At the r²SCAN+rVV10 level, gamma-titanium monoaluminide (P4/mmm, tetragonal) shows a bulk modulus of 117 GPa. In experiments on TiAl (γ, P4/mmm), the bulk modulus is 111 GPa.

At the r²SCAN level, YTi2Ga4 (I4/mmm, tetragonal) shows a bulk modulus of 102 GPa.

According to r²SCAN, ScPtSi2 (Pnma) has a bulk modulus of 135 GPa.

At the r²SCAN level, NbGe (Pnma) shows a bulk modulus of 169 GPa.

According to r²SCAN+rVV10, Sn4TeS3 (Pm) has a bulk modulus of 31 GPa.

At the r²SCAN level, LuAu2 (I4/mmm, tetragonal) shows a bulk modulus of 121 GPa.

According to r²SCAN, Th2Si3 (P6/mmm, hexagonal) has a bulk modulus of 99 GPa.

At the r²SCAN level, Zr4Ga3C6 (P63/mmc) shows a bulk modulus of 197 GPa.

At the r²SCAN level, Ti4AlC3 (P63/mmc, hexagonal) shows a bulk modulus of 183 GPa.

According to r²SCAN, YRh5 (P6/mmm, hexagonal) has a bulk modulus of 198 GPa.

At the r²SCAN level, La3Ni2Sn3 (Cmcm, orthorhombic) shows a bulk modulus of 70 GPa.

At the r²SCAN level, Sc2Rh3Au3 (P4mm) shows a bulk modulus of 166 GPa.